- TaN (Fm-3m), in shear on (111) along [11-2], other stresses relaxed: r2SCAN (remark: in r2SCAN the structure is unstable, or nearly so, even before it's strained) initial shear modulus 105 GPa